Calculated properties

With TM, we obtain for SrAuBi in F-43m a density of states within about 0.4 eV of the Fermi energy of 0.154 states/eV per atom. Calculations on LiMgCl2Br in P21/m with r2SCAN yield an average volume per atom of 22.5 Å³ per atom. With r2SCAN+SOC, we obtain for the (110) surface of Ta3Ru in Fm-3m (9.0 Å film) an E_vac − E_F of 4.63 eV. Calculations on the (110) face of sodium peroxide in Cmce (10.7 Å thick layer) with HSE06 yield an E_vac − E_VBM of 4.18 eV. With PET-MAD-S 1.6 (machine-learned potential), we obtain for a neutral Ag-on-Au antisite defect (Ag(Au)) (next to 6 Ag and 7 Au) in PtAu8Ag6 in R-3 (30-atom cell, μ_i = μ_i(pure element)) an E_form of -0.04 eV. With PBEsol, we obtain for the (100) surface of PtNi2Cu5 in I4/mmm (3.6 Å film) an E_surf of 2.12 J/m^2. With PBEsol, we obtain for the (001) face of Ca2FeN2 in C2/m (16.9 Å thick layer) (remark: not the ground state) a magnetic moment of 0.39 μB per atom. With MS-B86bl, we obtain for Nb substituting for Ta in Ti6TaSiC4 in P-6m2 (1 in 4) (remark: doubtful: it includes the strain energy of another functional's geometry) a substitution energy E_sub of -0.02 eV. Calculations on a neutral Zr-on-Pd antisite in Zr2Nb2Pd in I4/mmm (25-atom cell, from the pure elements) with r2SCAN yield an E_form of 2.55 eV. With r2SCAN, we obtain for a Sb atom occupying a Cu lattice site (Sb(Cu)) in copper molybdate-III in P-1 (on 1 of 4 sublattice sites) (remark: not the ground state; doubtful) a substitution energy E_sub of -0.94 eV. With PBEsol, we obtain for Sc6GeTe4S in C2/m an average volume per atom of 22.5 Å³ per atom. With HSE06, we obtain for the (110) surface of WPt2Ge3 in Pmc21 (10.1 Å film) an E_vac − E_F of 4.74 eV. With r2SCAN, we obtain for a Ta atom occupying a Hf lattice site (Ta(Hf)) in a sheet of ordered Hf0.5Ti0.5S2 (on 1 of 6 sublattice sites) (remark: doubtful) an E_vac − E_F of 5.52 eV. With rVV10, we obtain for the (010) surface of PuCoC2 in Amm2 (6.7 Å film) (remark: doubtful) an E_vac − E_F of 4.08 eV. With LDA, we obtain for the (100) face of ordered Mg0.5Zn0.5O in Pmma (19.1 Å thick layer) an E_vac − E_VBM of 5.50 eV. Calculations on La substituting for U in UCoAs2 in P4/nmm (1 in 8) with SevenNet-l3i5 (machine-learned potential) yield a substitution energy E_sub of -0.95 eV. With MS1, we obtain for an As atom occupying a P lattice site (As(P)) in a sheet of RhPCl2 (on 1 of 9 sublattice sites) (remark: doubtful) an E_vac − E_VBM of 7.15 eV. With r2SCAN, we obtain for a slab model of the (001) surface of Au2Al (thickness of about 11 Å, with substitution of the outermost Au by Ag) a density of states within about 0.2 eV of the Fermi energy of 0.245 states/eV per atom. With r2SCAN, we obtain for a Cu atom occupying a Ni lattice site (Cu(Ni)) in Zr2NiGe2 in C2/m (on 1 of 6 sublattice sites) a substitution energy E_sub of 0.66 eV. Calculations on the (10-10) face of YbZnSn in P63mc (4.0 Å thick layer) with r2SCAN yield an E_vac − E_F of 3.79 eV. Calculations on the (110) face of Cs2KNiF6 in Fm-3m (6.3 Å thick layer) with HSE06 yield a theoretical band gap E_g of 3.33 eV. With PET-OMAD-S (machine-learned potential), we obtain for Mg4Hf3ZrCu3AgIn4 in R3m an average volume per atom of 18.8 Å³ per atom. With PBEsol, we obtain for the neutral Te self-interstitial (Te(i)) in ordered Cd0.8Zn0.2Se0.8Te0.2 in Cm (cell size N_atoms = 30) a theoretical largest gap near E_F of 0.419 eV and a theoretical energy gap between occupied and unoccupied states of 0.419 eV. With HSE06, we obtain for a slab model of the (100) surface of IrNi4 (≈8-Å-thick layer, film plane {310} in the underlying cubic frame) a theoretical band gap E_g of 0.00 eV. Calculations on the (10-10) face of Sc2As in P-62m (6.3 Å thick layer) with HSE06 yield a density of states within about 0.2 eV of the Fermi energy of 0.534 states/eV per atom. With r2SCAN, we obtain for the neutral N self-interstitial (N(i)) in Ca9In4N in P-1 (28-atom cell, μ_i = μ_i(pure element)) an E_form of -1.73 eV. With r2SCAN, we obtain for TiRuIrSn in Imm2 an average volume per atom of 15.6 Å³ per atom. Calculations on Y8Ge5Sn in I-4 with PBEsol yield a density of states within about 0.4 eV of the Fermi energy of 0.439 states/eV per atom. With BLYP, we obtain for BaCu2O3 in P2/m an average volume per atom of 16.3 Å³ per atom. With r2SCAN, we obtain for a Se atom occupying a S lattice site (Se(S)) in RhSnS in P-1 (on 1 of 12 sublattice sites) a theoretical largest gap near E_F of 0.239 eV and a theoretical energy gap between occupied and unoccupied states of 0.239 eV. Calculations on a 2D sheet of TaOI2 in C2/m (2-layer-thick film) with rVV10 (remark: doubtful) yield a hole eff. mass (directional harmonic avg.) of 1.244 m0. Calculations on CsNa2H2F in Immm with HSE06 yield an E_form of -1.05 eV/atom.